CsRbSnCl6 (F-43m) by r²SCAN (remark: doubtful) => direction-averaged hole mass m_h (harmonic mean) 2.023 m₀
SnSiO4 (P21), [001], [010] shear strain component = +0.75% by optB86b-vdW (remark: doubtful) => direction-averaged hole mass m_h (harmonic mean) 5.023 m₀